Computed values

Compound; System; Functional; Remark; Result
α-cristobalite SiO2(101) with 4.9 Si-CH3 per nm²; "F atom (in C4F6; bonded to C; F-C 1.37 Å; one of 3 alike) of reacted hexafluorobutadiene (turned into C5H3F6 (with CH3 from the slab, on Si)), coverage 0.61 per nm²"; PBEsol ΔSCF on r2SCAN+rVV10 geometries; "its lab check passed, but had no case like this; other products may be lower"; core-level F 1s binding energy (from the vacuum level of the adsorbate-free surface, calibrated to one measured line) 692.02 eV
fluorinated (-111) facet of m-HfO2 (θ_F = 18.3 nm⁻²); "surface F atom (bonded to 2 Hf; 1.1 Å below the adsorbate-free surface's top heavy atom; one of 2 alike) beside intact adsorbed SiMe3Cl, at a coverage of 0.76/nm²"; PBEsol ΔSCF on r2SCAN+rVV10 geometries; "its lab check passed, but had no case like this; the surface is metastable, as it has a lower form; a bond of the surface opens"; core-level F 1s binding energy (from the vacuum level of the adsorbate-free surface, calibrated to one measured line) 692.70 eV
bare α-Al2O3(0001); F atom (bonded to C, and to Al of the surface) of intact adsorbed octafluorocyclobutane, coverage 0.73 per nm²; HSE06 ΔSCF on r2SCAN+rVV10 geometries; "its lab check passed, but had no case like this; less sure, as electrons probably drifted into a level that the hole pulls down"; core-level F 1s binding energy (from the vacuum level of the adsorbate-free surface, calibrated to one measured line) 694.97 eV
F–Si(111) (one Si–F bond per top-layer atom); "surface F atom (bonded to Si; level with the surface's top heavy atom; one of 9 alike)"; r2SCAN ΔSCF on r2SCAN+rVV10 geometries; an idealized termination; core-level F 1s binding energy (from the vacuum level, calibrated to one measured line) 691.84 eV
bare Ru(0001); "F atom (bonded to Ta; F-Ta 1.87 Å) of intact adsorbed TaF5, coverage 0.99 per nm²"; r2SCAN ΔSCF on r2SCAN+rVV10 geometries; its lab check passed, but had no case like this; core-level F 1s binding energy (from the Fermi level, calibrated to one measured line) 684.33 eV
clean monoclinic ZrO2(-111) slab; "F atom (in C5HF6O2; bonded to C; one of 6 alike) of reacted hexafluoroacetylacetone (enol) (split into C5HF6O2 (on Zr) and H (on O)), at a coverage of 0.75/nm²"; HSE06 ΔSCF on r2SCAN+rVV10 geometries; "its lab check passed, but had no case like this; other products may be lower"; core-level F 1s binding energy (from the vacuum level of the adsorbate-free surface, calibrated to one measured line) 693.32 eV
β-Si3N4 (0001) facet functionalized with NH2 at 6.0/nm² and NH at 6.0/nm²; "F atom (in F4H2MoN; bonded to Mo; accepting an H bond from N; one of 3 alike) of the adsorbed product of the step N-MoF5* + NH3 → N-MoF4(NH2)* + HF (earlier: MoF6 binds at N-H and loses F as HF), at a coverage of 0.67/nm²"; r2SCAN ΔSCF on r2SCAN+rVV10 geometries; "its lab check passed, but had no case like this; the product may have lower forms"; core-level F 1s binding energy (from the vacuum level of the adsorbate-free surface, calibrated to one measured line) 687.73 eV
TiN(111), with a full layer of O in the places of the next N, and H on one O in three; "F atom (in F4S, which has no bond to the surface; bonded to S; one of 2 alike) of reacted SF6 (split into F4S (with no bond to the surface) and 2 × F (on Ti)), coverage 1.08 per nm²"; r2SCAN ΔSCF on r2SCAN+rVV10 geometries; "its lab check passed, but had no case like this; an idealized termination; other products may be lower; a charge-transfer final state, so the main line may lie higher"; core-level F 1s binding energy (from the Fermi level, calibrated to one measured line) 687.50 eV
bare RuAl(110); "F atom (in F3Si; bonded to Si; one of 2 alike) of reacted SiF4 (split into F3Si (on Ru) and F (on Al and Ru)), coverage 1.00 per nm²"; PBEsol ΔSCF on r2SCAN+rVV10 geometries; "its lab check passed, but had no case like this; other products may be lower"; core-level F 1s binding energy (from the Fermi level, calibrated to one measured line) 685.22 eV
clean Rh(111) surface; F atom (bonded to C) of intact adsorbed CF, at a coverage of 1.01/nm²; PBEsol ΔSCF on r2SCAN+rVV10 geometries; its lab check passed, but had no case like this; core-level F 1s binding energy (from the Fermi level, calibrated to one measured line) 685.81 eV
O-covered Mo(110) (0.50 ML, threefold sites, 2×1); "F atom (bonded to B; one of 2 alike) of intact adsorbed BF3, at a coverage of 0.89/nm²"; RPBE ΔSCF on r2SCAN+rVV10 geometries; its lab check passed, but had no case like this; core-level F 1s binding energy (from the Fermi level, calibrated to one measured line) 685.74 eV
amorphous InGaZnO4 with 6.9 OH per nm²; "F atom (bonded to In of the surface; F-surface In 2.15 Å) of reacted ClF3 (split into ClF2O (with O from the slab, on In) and F (on In)), coverage 0.86 per nm²"; r2SCAN ΔSCF on r2SCAN+rVV10 geometries; "its lab check passed, but had no case like this; one small patch, and a learned potential made the glass; the surface is metastable, as it has a lower form; other products may be lower"; core-level F 1s binding energy (from the vacuum level of the adsorbate-free surface, calibrated to one measured line) 688.26 eV
SiO2/Si(001) (model 3); "added F atom (bonded to 1 Si at 1.61 Å; 0.1 Å into the Si from the interface) at a Si dangling bond (backed by three Si, a centre of the Pb family) with added F (charge 0; 0.5 Å into the Si from the interface) in a stack"; r2SCAN ΔSCF on HSE06 geometries; "atoms' shifts narrowly missed their lab check; one small model of the interface"; core-level F 1s binding energy (from the valence band maximum of Si, calibrated to one measured line) 685.24 eV
4H-SiC(0001), with one H on each top Si atom; "F atom (in HF, which has no bond to the surface; bonded to H; donating an H bond to F) of reacted XeF2 (split into Xe (with no bond to the surface), HF (with H from the slab, with no bond to the surface) and F (on Si)), coverage 1.02 per nm²"; PBEsol ΔSCF on r2SCAN+rVV10 geometries; "its lab check passed, but had no case like this; other products may be lower"; core-level F 1s binding energy (from the vacuum level of the adsorbate-free surface, calibrated to one measured line) 691.36 eV
clean C54 TiSi2(001) surface; "F atom (bonded to Ti of the surface; one of 3 alike) of reacted SF6 (split into F3S (on Si) and 3 × F (on Ti)), at a coverage of 0.64/nm²"; PBEsol ΔSCF on r2SCAN+rVV10 geometries; "its lab check passed, but had no case like this; the thin slab distorts; the surface is metastable, as it has a lower form; other products may be lower"; core-level F 1s binding energy (from the Fermi level, calibrated to one measured line) 683.89 eV
bare CoSi2(111), ending in a Si-Co-Si trilayer; "F atom (bonded to Ti; F-Ti 1.76 Å) of intact adsorbed TiF4, coverage 0.91 per nm²"; PBEsol ΔSCF on r2SCAN+rVV10 geometries; its lab check passed, but had no case like this; core-level F 1s binding energy (from the Fermi level, calibrated to one measured line) 684.55 eV